Relaxed structures from a DFT study of an ordered monolayer of the sulfonic acid C18H38O3S (R-SO3H → RSO3* + H*, R = octadecyl, H* on a surface anion) on bare rutile GeO2(110)

They can include metastable forms, forms that only their symmetry keeps from distorting, and reference structures, such as a clean host or a free molecule. Many lattices were held, and may come from another functional. Learned potentials proposed many of the starting structures, and made any amorphous part.

A slab (54 C, 32 Ge, 114 H, 73 O and 3 S atoms), relaxed in rev-vdW-DF2 with the first 48 atoms held:
276
Lattice="-9.6114 8.4022 0 -4.6508 -3.3609 0 0 0 54" pbc="T T F"
O -6.474 -0.84 1
O -4.149 0.84 1
O -10.117 4.201 1
O -7.792 5.882 1
Ge -5.311 0 2.066
Ge -2.986 1.681 2.066
Ge -11.28 3.361 2.066
Ge -8.954 5.041 2.066
O -4.167 -1.585 2.162
O -1.841 0.096 2.162
O -6.456 1.584 2.163
O -10.135 1.776 2.162
O -4.131 3.264 2.163
O -7.81 3.457 2.162
O -12.424 4.944 2.163
O -10.099 6.625 2.163
Ge -2.327 -1.681 2.459
Ge -0.002 0 2.459
Ge -8.296 1.68 2.459
Ge -5.97 3.361 2.459
O -6.474 -0.841 3.44
O -4.149 0.84 3.44
O -10.117 4.2 3.44
O -7.792 5.881 3.44
O -2.328 -1.681 4.256
O -0.002 0 4.256
O -8.296 1.68 4.256
O -5.971 3.361 4.256
Ge -6.475 -0.841 5.282
Ge -4.149 0.84 5.282
Ge -10.118 4.201 5.282
Ge -7.792 5.881 5.282
O -4.598 -0.989 5.391
O -2.272 0.692 5.391
O -6.026 0.988 5.39
O -10.566 2.372 5.391
O -3.701 2.668 5.39
O -8.241 4.053 5.391
O -11.995 4.349 5.39
O -9.669 6.029 5.39
Ge -3.49 -2.521 5.512
Ge -1.165 -0.841 5.512
Ge -7.133 2.52 5.512
Ge -4.808 4.201 5.512
O -2.328 -1.681 6.677
O -0.002 -0.001 6.677
O -8.296 1.68 6.677
O -5.971 3.36 6.677
O -6.48 -0.84 7.295
O -4.151 0.843 7.291
O -10.119 4.207 7.301
O -7.806 5.897 7.3
Ge -5.318 0.001 8.5
Ge -2.992 1.683 8.512
Ge -11.28 3.364 8.507
Ge -8.957 5.044 8.519
Ge -4.654 -3.356 8.626
O -4.196 -1.54 8.568
O -1.876 0.135 8.582
O -6.43 1.547 8.581
Ge -8.305 1.688 8.618
O -10.179 1.816 8.559
O -4.107 3.222 8.579
O -7.839 3.511 8.562
O -12.393 4.911 8.587
O -10.077 6.586 8.6
Ge -2.333 -1.678 8.653
Ge -5.975 3.363 8.655
O -4.157 0.821 9.748
O -6.459 -0.852 9.762
O -10.121 4.187 9.774
O -7.79 5.903 9.768
O -4.646 -3.334 10.513
O -8.339 1.722 10.475
O -2.348 -1.669 10.581
O -5.994 3.374 10.563
Ge -4.179 0.871 11.64
O -3.717 2.674 11.6
Ge -6.5 -0.835 11.677
O -2.303 0.7 11.706
O -6.035 0.969 11.726
O -8.236 4.097 11.711
Ge -10.107 4.202 11.688
Ge -7.82 5.927 11.661
O -9.687 6.035 11.671
Ge -3.525 -2.506 11.812
O -4.62 -0.943 11.821
Ge -1.135 -0.799 11.779
Ge -9.452 0.874 11.783
O -10.619 2.404 11.813
Ge -7.187 2.484 11.782
O -11.972 4.368 11.817
O -4.662 -3.331 12.988
O -8.32 1.667 12.951
O -5.958 3.294 13.006
O -11.889 6.726 13.056
O -4.15 1.088 13.644
O -6.688 -0.919 13.668
O -9.909 4.256 13.708
O -8.046 5.927 13.725
H -2.563 -1.082 13.804
H -6.438 3.671 13.802
S -2.951 1.528 14.449
S -8.722 4.804 14.465
H -13.864 5.145 14.503
O -7.744 3.807 14.888
O -2.283 0.363 15.007
H -8.592 0.135 15.076
O -13.327 5.134 15.394
H -10.208 6.231 15.536
C -3.598 2.646 15.691
O -4.866 -1.12 15.878
C -9.497 5.478 15.91
H -5.333 1.384 16.009
H -10.79 3.751 16.012
H -7.349 -0.394 16.244
S -4.096 -2.186 16.474
H -8.693 5.979 16.471
C -4.693 2.065 16.596
C -10.205 4.38 16.707
H -5.338 2.911 16.9
H -8.58 2.953 17.012
O -2.856 -1.843 17.142
H -1.187 -0.294 17.066
H -10.949 4.901 17.329
H -3.445 0.562 17.518
C -9.319 3.518 17.605
C -0.466 0.295 17.651
H -6.047 5.219 17.737
C -4.148 1.35 17.836
H -5.844 0.04 18.073
H -8.612 7.165 18.143
H -5.68 -2.267 18.16
H -8.743 4.172 18.29
H -3.568 2.072 18.445
C -10.186 2.564 18.422
C -5.235 0.713 18.707
C -9.3 7.856 18.662
H -10.992 3.146 18.913
H -10.884 6.408 18.902
H -8.672 1.129 19.032
H -5.929 1.49 19.083
H -13.315 5.154 19.28
H -3.922 -0.811 19.496
C -9.44 1.779 19.496
C -10.268 7.061 19.543
H -6.283 3.59 19.678
C -4.661 -0.084 19.886
H -1.369 -0.641 20.018
H -6.298 -1.499 20.059
H -8.892 2.484 20.153
H -8.822 5.57 20.17
C -5.75 4.303 20.337
H -4.092 0.599 20.547
C -9.594 6.22 20.626
C -5.712 -0.827 20.717
H -11.096 4.667 20.661
H -6.532 4.97 20.75
H -6.443 -0.104 21.126
H -4.316 2.863 21.091
H -9.06 6.878 21.339
C -10.608 5.355 21.379
H -4.344 -2.335 21.46
C -5.098 3.541 21.486
H -6.636 2.031 21.61
H -11.416 6.005 21.77
C -5.116 -1.65 21.865
H -2.019 0.203 21.943
H -9.228 0.894 22.154
H -9.204 3.897 22.152
C -6.12 2.739 22.288
H -11.506 2.974 22.528
C -10.018 4.546 22.533
H -4.584 -0.975 22.563
C -1.505 0.895 22.639
H -6.906 3.425 22.66
H -2.291 1.573 23.023
H -4.719 1.306 23.105
C -11.061 3.687 23.249
H -9.545 5.234 23.26
H -9.711 7.85 23.434
H -7.035 0.421 23.502
C -5.529 1.97 23.466
H -11.894 4.336 23.586
H -2.399 -1.492 23.794
C -0.922 0.092 23.805
H -9.676 2.266 24.117
C -6.574 1.138 24.208
H -5.051 2.68 24.169
C -10.511 2.916 24.449
H -7.337 4.693 24.436
H -5.11 -2.576 24.533
C -1.961 -0.777 24.518
H -7.396 1.801 24.542
H -2.8 -0.138 24.856
H -5.17 -0.254 25.087
H -10.071 3.63 25.173
C -6.915 5.423 25.154
C -6.019 0.379 25.412
H -2.814 2.131 25.378
H -10.163 6.228 25.39
H -7.76 6.07 25.461
H -12.456 5.233 25.668
C -11.018 6.853 25.718
C -7.065 -0.495 26.104
H -5.599 1.101 26.14
H -5.524 4.044 26.074
H -7.82 3.061 26.346
H -7.926 0.134 26.402
C -6.381 4.678 26.377
C -12.061 5.965 26.4
H -10.606 7.569 26.456
H -3.315 -1.816 26.702
H -5.65 -1.839 27.037
H -10.626 2.048 27.104
C -7.431 3.807 27.066
C -6.53 -1.232 27.33
H -3.276 0.476 27.262
H -8.299 4.436 27.348
H -10.657 4.602 27.328
C -11.527 5.219 27.624
H -8.296 6.944 27.569
C -2.916 1.224 27.995
H -6.025 2.474 28.031
H -6.156 -0.494 28.067
H -8.304 1.433 28.248
H -3.802 1.828 28.273
C -6.907 3.086 28.308
C -12.572 4.327 28.298
H -11.142 5.952 28.36
H -13.45 4.943 28.578
H -1.497 -0.092 28.959
C -7.951 2.191 28.975
H -6.54 3.833 29.038
H -3.778 -1.151 29.18
C -2.386 0.508 29.237
H -8.841 2.799 29.233
H -11.17 2.991 29.265
C -12.05 3.605 29.54
H -8.795 5.31 29.496
C -3.416 -0.399 29.909
H -6.543 0.89 29.979
H -2.027 1.26 29.967
H -4.164 3.178 30.142
H -4.304 0.202 30.189
C -7.441 1.486 30.233
C -8.444 6.076 30.214
H -11.681 4.352 30.27
H -9.333 6.686 30.466
C -8.485 0.576 30.879
H -11.622 6.666 30.856
H -7.106 2.242 30.968
C -2.876 -1.113 31.149
H -9.386 1.172 31.124
H -4.332 -2.739 31.157
H -7.044 4.782 31.232
H -9.335 3.713 31.459
C -7.934 5.388 31.482
C -3.923 -1.981 31.846
H -7.086 -0.719 31.904
H -2.482 -0.361 31.858
H -4.708 1.564 32.019
C -7.992 -0.128 32.143
C -8.987 4.502 32.147
H -4.768 -1.369 32.205
H -7.587 6.158 32.197
H -9.87 5.092 32.445
H -3.502 -2.509 32.716
C -4.39 2.312 32.769
H -7.675 0.629 32.886
H -5.295 2.904 33.007
H -8.594 4.009 33.05
H -3.004 0.988 33.811
C -3.895 1.602 34.028
H -4.665 0.936 34.448
H -3.615 2.327 34.809

A slab (54 C, 32 Ge, 114 H, 73 O and 3 S atoms), relaxed in rev-vdW-DF2 with the first 48 atoms held:
276
Lattice="-9.6114 8.4022 0 -4.6508 -3.3609 0 0 0 54" pbc="T T F"
O -6.474 -0.84 1
O -4.149 0.84 1
O -10.117 4.201 1
O -7.792 5.882 1
Ge -5.311 0 2.066
Ge -2.986 1.681 2.066
Ge -11.28 3.361 2.066
Ge -8.954 5.041 2.066
O -4.167 -1.585 2.162
O -1.841 0.096 2.162
O -6.456 1.584 2.163
O -10.135 1.776 2.162
O -4.131 3.264 2.163
O -7.81 3.457 2.162
O -12.424 4.944 2.163
O -10.099 6.625 2.163
Ge -2.327 -1.681 2.459
Ge -0.002 0 2.459
Ge -8.296 1.68 2.459
Ge -5.97 3.361 2.459
O -6.474 -0.841 3.44
O -4.149 0.84 3.44
O -10.117 4.2 3.44
O -7.792 5.881 3.44
O -2.328 -1.681 4.256
O -0.002 0 4.256
O -8.296 1.68 4.256
O -5.971 3.361 4.256
Ge -6.475 -0.841 5.282
Ge -4.149 0.84 5.282
Ge -10.118 4.201 5.282
Ge -7.792 5.881 5.282
O -4.598 -0.989 5.391
O -2.272 0.692 5.391
O -6.026 0.988 5.39
O -10.566 2.372 5.391
O -3.701 2.668 5.39
O -8.241 4.053 5.391
O -11.995 4.349 5.39
O -9.669 6.029 5.39
Ge -3.49 -2.521 5.512
Ge -1.165 -0.841 5.512
Ge -7.133 2.52 5.512
Ge -4.808 4.201 5.512
O -2.328 -1.681 6.677
O -0.002 -0.001 6.677
O -8.296 1.68 6.677
O -5.971 3.36 6.677
O -6.476 -0.841 7.282
O -4.147 0.842 7.286
O -10.118 4.195 7.309
O -7.78 5.865 7.308
Ge -5.309 -0.001 8.489
Ge -2.984 1.678 8.502
Ge -11.28 3.358 8.528
Ge -8.956 5.038 8.517
O -4.196 -1.548 8.577
O -1.868 0.138 8.575
O -6.431 1.541 8.568
O -10.16 1.817 8.6
O -4.099 3.226 8.582
Ge -5.973 3.358 8.628
O -7.845 3.492 8.586
O -12.397 4.89 8.562
O -10.059 6.585 8.56
Ge -11.932 6.713 8.617
Ge -8.293 1.679 8.656
Ge -9.611 8.399 8.654
O -6.47 -0.823 9.733
O -4.169 0.85 9.744
O -10.116 4.213 9.788
O -7.797 5.861 9.782
O -5.988 3.343 10.513
O -11.895 6.671 10.473
O -8.286 1.68 10.582
O -9.587 8.379 10.56
Ge -6.451 -0.873 11.617
O -2.262 0.683 11.574
Ge -4.132 0.834 11.649
O -4.595 -0.972 11.701
O -10.553 2.367 11.695
O -3.675 2.66 11.677
Ge -10.129 4.198 11.704
O -11.998 4.308 11.739
Ge -7.768 5.838 11.685
Ge -3.442 -2.482 11.78
O -6.01 0.94 11.795
Ge -7.1 2.505 11.816
O -8.265 4.036 11.839
Ge -4.841 4.158 11.78
O -9.621 5.997 11.835
Ge -10.789 7.529 11.781
O -2.316 -1.654 12.949
O -4.676 -3.285 13.002
O -5.954 3.32 12.99
O -8.342 1.669 13.055
O -6.489 -1.098 13.606
O -3.967 0.918 13.622
H -8.063 1.08 13.808
O -10.316 4.121 13.757
H -13.803 4.745 13.8
O -7.552 5.845 13.757
S -3.039 1.815 14.403
S -11.529 3.612 14.494
H -6.273 3.168 14.572
O -12.5 4.634 14.877
H -2.072 -0.179 15.048
O -3.692 2.981 14.977
O -6.782 3.172 15.471
C -2.395 0.701 15.633
H -10.176 2.138 15.73
H -5.135 -1.679 15.765
O -5.636 1.013 15.949
C -10.852 2.962 16.003
H -3.283 0.42 16.226
H -9.174 4.274 16.274
C -5.936 -2.014 16.447
H -7.073 5.917 16.543
S -6.369 2.098 16.554
C -10.132 4.069 16.782
H -10.727 4.999 16.759
H -6.324 -1.103 16.933
H -9.916 7.898 17.043
H -4.539 3.501 17.062
O -7.586 1.785 17.275
C -0.698 0.42 17.51
H -3.398 -2.021 17.551
C -5.3 2.994 17.671
H -1.487 0.108 18.221
H -3.965 1.373 18.19
H -9.516 2.6 18.241
C -9.877 3.641 18.232
H -5.944 3.748 18.152
H -7.953 4.6 18.244
C -4.228 -2.216 18.258
H -4.601 -1.22 18.573
C -4.651 2.069 18.705
H -10.824 3.665 18.803
C -8.825 4.511 18.921
H -9.208 5.54 19.063
H -7.908 0.279 19.207
H -5.417 1.449 19.208
H -12.931 4.456 19.202
C -13.304 5.459 19.488
H -11.34 6.362 19.476
C -3.876 2.895 19.739
H -2.19 1.575 20.067
H -7.994 2.9 20.086
H -4.521 -3.118 20.203
H -6.394 4.856 20.213
C -12.192 6.251 20.176
H -4.596 3.473 20.348
C -8.354 3.935 20.256
H -2.942 -1.121 20.373
C -2.976 2.076 20.666
C -7.244 4.754 20.915
H -9.211 3.851 20.95
H -7.603 5.785 21.098
H -6.565 0.507 21.235
H -3.556 1.268 21.155
H -11.358 4.604 21.312
H -9.703 6.475 21.421
C -11.698 5.643 21.487
C -6.979 -0.395 21.731
H -5.046 -1.36 21.872
H -6.408 3.112 22.055
C -10.564 6.452 22.117
H -1.275 -0.895 22.225
H -9.403 1.635 22.186
C -6.748 4.154 22.23
H -12.542 5.57 22.199
H -7.765 -0.024 22.416
C -5.865 -1.048 22.549
C -10.269 1.594 22.875
H -7.594 4.076 22.94
H -1.587 1.387 23.031
H -10.595 2.644 23.007
H -5.094 0.881 23.14
H -9.824 4.86 23.386
H -8.061 6.627 23.381
C -10.107 5.928 23.477
H -3.261 -0.773 23.584
C -5.316 -0.097 23.615
H -4.873 3.337 24.111
C -8.931 6.713 24.06
H -9.186 7.792 24.081
H -7.788 1.779 24.189
C -5.172 4.399 24.226
H -10.957 5.955 24.185
C -4.057 -0.586 24.331
H -6.107 0.107 24.363
H -4.255 -1.561 24.82
H -3.419 1.404 24.876
C -8.673 1.826 24.852
H -8.95 2.897 24.905
H -6.035 4.392 24.92
H -1.46 -0.118 25.285
C -3.554 0.419 25.368
H -11.095 3.474 25.374
H -8.315 5.178 25.457
C -8.531 6.265 25.465
C -11.973 3.655 26.022
H -12.162 4.746 25.968
C -2.246 0.023 26.052
H -4.337 0.573 26.137
H -9.392 6.394 26.148
H -8.051 0.26 26.215
H -6.222 1.966 26.241
C -8.296 1.34 26.251
H -6.32 -1.32 26.567
H -2.369 -0.96 26.55
H -7.345 3.195 26.83
H -9.179 1.422 26.915
C -7.127 2.108 26.864
H -4.317 -2.765 27.005
C -1.778 1.06 27.073
H -9.525 3.775 27.412
C -11.634 3.276 27.463
H -6.809 5.544 27.526
C -5.113 -2.651 27.766
H -2.568 1.203 27.838
H -10.57 5.107 27.911
C -10.418 4.015 28.021
H -7.861 6.838 28.108
H -4.615 -0.614 28.294
H -0.555 -0.277 28.261
C -6.829 1.706 28.308
H -4.72 2.209 28.336
H -6.65 0.615 28.36
H -12.167 6.438 28.725
C -4.687 -1.601 28.793
H -5.788 3.541 28.787
H -7.728 1.891 28.927
C -5.637 2.449 28.91
C -3.358 -1.903 29.485
C -10.14 3.693 29.489
H -8.027 4.177 29.491
H -5.483 -1.496 29.557
H -9.988 2.601 29.602
H -9.077 5.526 29.929
H -13.016 5.499 29.959
H -2.98 0.146 30.055
H -11.04 3.933 30.089
C -8.936 4.436 30.067
C -5.415 2.14 30.39
H -10.451 7.281 30.438
C -2.985 -0.854 30.533
H -5.267 1.051 30.522
H -3.299 2.61 30.474
H -9.009 0.619 30.816
H -6.336 2.387 30.952
C -4.234 2.894 31
C -1.635 -1.088 31.209
H -3.777 -0.815 31.307
C -8.699 4.143 31.549
H -6.576 4.65 31.581
H -1.315 0.978 31.745
H -8.555 3.054 31.684
H -11.241 6.32 31.697
H -7.647 5.989 32.038
H -9.612 4.398 32.12
C -7.502 4.9 32.124
C -1.292 -0.012 32.24
H -13.383 4.82 32.168
C -4.068 2.654 32.501
H -6.596 -0.2 32.607
H -3.939 1.571 32.682
C -9.547 8.184 32.911
H -2.085 0.017 33.01
H -7.684 1.151 32.989
H -5.004 2.938 33.017
C -7.545 0.063 33.104
H -7.343 4.666 33.188
H -9.511 7.221 33.446
H -4.37 -2.782 33.64
H -7.429 -0.146 34.179

A slab (54 C, 32 Ge, 114 H, 73 O and 3 S atoms), relaxed in rev-vdW-DF2 with the first 48 atoms held:
276
Lattice="-10.6193 0 0 1.3176 -6.7217 0 0 0 54" pbc="T T F"
O -2.831 -5.881 1
O -0.506 -4.201 1
O -8.799 -2.521 1
O -6.474 -0.84 1
Ge -1.668 -5.041 2.066
Ge 0.657 -3.361 2.066
Ge -7.637 -1.68 2.066
Ge -5.311 0 2.066
O -0.524 -6.626 2.162
O -5.138 -5.138 2.163
O -8.818 -4.945 2.162
O -2.813 -3.458 2.163
O -6.492 -3.265 2.162
O -0.488 -1.777 2.163
O -4.167 -1.585 2.162
O -8.781 -0.097 2.163
Ge -6.978 -5.041 2.459
Ge -4.652 -3.361 2.459
Ge -2.327 -1.68 2.459
Ge -0.002 0 2.459
O -2.831 -5.882 3.44
O -0.506 -4.202 3.44
O -8.8 -2.521 3.44
O -6.474 -0.841 3.44
O -6.978 -5.041 4.256
O -4.653 -3.361 4.256
O -2.328 -1.68 4.256
O -0.002 0 4.256
Ge -2.832 -5.882 5.282
Ge -0.506 -4.202 5.282
Ge -8.8 -2.521 5.282
Ge -6.475 -0.841 5.282
O -0.955 -6.03 5.391
O -4.708 -5.734 5.39
O -9.249 -4.35 5.391
O -2.383 -4.053 5.39
O -6.923 -2.669 5.391
O -0.058 -2.373 5.39
O -4.598 -0.989 5.391
O -8.351 -0.692 5.39
Ge -8.141 -5.882 5.512
Ge -5.816 -4.201 5.512
Ge -3.49 -2.521 5.512
Ge -1.165 -0.841 5.512
O -6.978 -5.042 6.677
O -4.653 -3.361 6.677
O -2.328 -1.681 6.677
O -0.002 -0.001 6.677
O -2.829 -5.873 7.303
O -0.515 -4.197 7.308
O -8.81 -2.524 7.29
O -6.47 -0.839 7.293
Ge -3.981 -6.712 8.498
Ge -1.668 -5.046 8.535
Ge 0.653 -3.359 8.532
Ge -7.654 -1.685 8.48
Ge 1.316 -6.715 8.63
O -0.559 -6.586 8.564
O -5.109 -5.18 8.584
Ge -6.985 -5.038 8.643
O -8.847 -4.893 8.559
O -2.793 -3.501 8.601
Ge -4.657 -3.365 8.63
O -6.521 -3.221 8.576
O -0.459 -1.818 8.575
Ge -2.326 -1.679 8.632
O -4.204 -1.548 8.578
O -8.746 -0.133 8.558
O -6.474 -0.847 9.733
O -2.845 -5.9 9.798
O -0.514 -4.211 9.773
O -8.774 -2.504 9.772
O -9.29 -6.691 10.487
O -6.981 -5.056 10.531
O -2.349 -1.644 10.515
O -4.685 -3.368 10.552
Ge -6.482 -0.848 11.547
O -0.063 -2.353 11.611
O -9.266 -4.312 11.684
Ge -0.509 -4.174 11.687
O -2.388 -4.073 11.74
Ge -8.823 -2.502 11.725
Ge -3.475 -2.539 11.731
O -0.978 -5.993 11.777
Ge -8.176 -5.872 11.849
Ge -2.836 -5.888 11.758
O -4.714 -5.787 11.806
Ge -5.863 -4.228 11.8
O -6.933 -2.625 11.843
O -4.634 -1.001 11.821
Ge -1.127 -0.786 11.763
O -8.306 -0.703 11.832
O -2.28 -1.745 12.918
O 1.296 -6.713 12.963
O -7.013 -5.009 12.982
O -4.651 -3.395 12.962
O -0.477 -3.97 13.66
O -8.994 -2.604 13.728
O -2.769 -5.827 13.783
H -2.775 -1.43 13.811
H -4.729 -3.512 13.972
H -7.061 -5.164 14.323
O -5.956 -0.554 14.499
S 0.517 -3.25 14.552
H -0.516 -1.141 14.602
O -3.628 -1.293 14.842
S -4.585 -0.15 14.781
O -7.134 -5.337 15.395
O -5.074 -3.989 15.423
C -0.365 -1.922 15.36
O -9.593 -4.127 15.567
H -1.33 -2.369 15.651
H -2.871 -4.097 16.043
H -7.237 -2.392 16.039
S -6.186 -4.49 16.243
H -9.25 -0.956 16.223
C -3.119 -6.207 16.448
H 0.732 -6.163 16.446
H -1.355 -4.928 16.495
C -10.222 -1.356 16.558
C -2.437 -4.866 16.7
H -4.154 -6.182 16.812
C -7.068 -3.087 16.878
H -3.898 -0.296 16.963
H -8.035 -3.48 17.227
C -0.411 -0.222 17.203
H -10.026 -2.154 17.294
O -5.814 -5.28 17.397
H -1.403 -0.604 17.512
H -5.327 -2.028 17.61
H -2.859 -2.379 17.854
C -6.257 -2.466 18.015
H -7.416 -0.642 18.047
H -7.989 -6.005 18.106
C -2.709 -4.505 18.172
H 0.689 -4.387 18.238
C -8.999 -6.33 18.409
H -3.782 -4.663 18.376
H -1.271 -2.898 18.452
C -2.358 -3.073 18.559
H -5.954 -3.259 18.72
H -2.164 -5.208 18.83
C -7.064 -1.407 18.755
C 0.874 -5.145 19.025
H -7.967 -1.874 19.189
H -10.16 -0.383 19.186
H -0.124 -5.473 19.37
H -5.317 -0.329 19.437
H -2.957 -0.605 19.712
H -5.975 -5.575 19.798
H -8.002 -4.161 19.86
C -6.255 -0.736 19.862
C -2.792 -2.741 19.989
H -9.955 -2.56 20.045
H -3.882 -2.915 20.087
C -9.002 -4.499 20.196
H -1.376 -1.14 20.3
C -2.463 -1.311 20.41
C -5.702 -6.334 20.552
H -5.946 -1.496 20.608
H -2.308 -3.449 20.69
C -9.755 -3.325 20.823
H -7.975 -0.004 20.95
H -8.808 -5.264 20.974
H -0.129 -3.67 21.167
H -3.939 -5.325 21.297
H -1.669 -5.558 21.538
H -5.854 -3.731 21.511
C -4.92 -5.67 21.68
H -8.017 -2.335 21.659
C -2.881 -0.973 21.84
H -9.966 -0.735 21.823
C -9.018 -2.673 21.993
H -3.972 -1.119 21.954
H -0.102 -6.128 22.128
C -1.194 -6.268 22.245
C -5.667 -4.492 22.296
H -4.694 -6.416 22.468
H -2.402 -1.686 22.54
H -6.668 -4.826 22.632
C -9.774 -1.494 22.608
H -8.83 -3.434 22.775
H -0.15 -1.835 22.95
H -3.93 -3.509 23.128
H -1.683 -3.768 23.332
H -5.857 -1.899 23.287
H -8.036 -0.503 23.44
C -4.931 -3.844 23.463
H -8.657 -5.617 23.599
C -1.6 -5.9 23.67
H -2.692 -6.034 23.79
C -9.037 -0.837 23.776
H -0.125 -4.341 23.94
C -1.218 -4.471 24.052
C -5.686 -2.666 24.069
H -4.749 -4.605 24.248
H -1.127 -6.606 24.381
C -8.472 -6.376 24.385
H -6.694 -2.999 24.386
H -8.851 -1.595 24.562
H 1.148 -6.712 24.723
H -3.958 -1.7 24.934
H -1.71 -1.951 25.119
H -5.879 -0.08 25.086
H -6.736 -5.389 25.224
C -4.964 -2.032 25.253
H -8.672 -3.779 25.384
C -1.631 -4.082 25.471
C -7.738 -5.723 25.556
H -2.725 -4.211 25.585
H -0.154 -2.522 25.734
C -1.248 -2.651 25.843
C -5.719 -0.854 25.862
H -4.796 -2.801 26.033
H -1.166 -4.782 26.193
C -8.491 -4.543 26.168
H -6.73 -1.184 26.169
H -7.554 -6.483 26.341
H -9.493 -4.879 26.498
H -2.674 -6.626 26.749
H -4.579 -4.993 26.901
H -1.737 -0.124 26.925
H -6.759 -3.561 27.022
C -5.002 -0.233 27.058
H -8.688 -1.948 27.173
C -7.763 -3.895 27.346
C -1.665 -2.259 27.26
H -2.76 -2.382 27.37
H -0.179 -0.709 27.521
C -1.272 -0.832 27.639
C -4.436 -5.777 27.671
H -4.845 -1.01 27.832
H -5.454 -6.1 27.961
H -1.207 -2.964 27.982
C -8.523 -2.717 27.954
H -7.587 -4.657 28.13
H -9.532 -3.055 28.262
H -2.712 -4.85 28.59
H -4.6 -3.201 28.735
H -0.414 -5.031 28.786
C -3.729 -5.174 28.883
H -6.808 -1.744 28.853
H -8.724 -0.13 28.961
C -1.674 -0.453 29.064
C -7.82 -2.08 29.152
H -2.77 -0.556 29.178
H -9.462 -5.647 29.31
C 0.067 -5.763 29.465
C -4.477 -3.994 29.5
H -3.588 -5.959 29.652
C -8.595 -0.902 29.743
H -5.502 -4.309 29.773
H -1.228 -1.18 29.772
H -7.662 -2.847 29.934
H -9.614 -1.239 30.007
H -2.749 -3.111 30.453
H -4.619 -1.43 30.549
H -0.311 -3.248 30.647
H -5.593 -6.654 30.742
C -3.779 -3.41 30.726
C -0.277 -5.412 30.912
C -7.931 -0.283 30.972
H -1.367 -5.523 31.065
H -9.368 -3.884 31.213
C 0.157 -4.001 31.304
C -4.509 -2.209 31.327
H -7.188 -6.144 31.351
H -3.673 -4.198 31.498
H 0.202 -6.148 31.585
H -5.537 -2.507 31.604
H -7.85 -1.018 31.79
H -0.123 -3.758 32.341
H -2.768 -1.311 32.284
C -3.793 -1.623 32.543
H -4.321 -0.742 32.941
H -3.72 -2.366 33.354
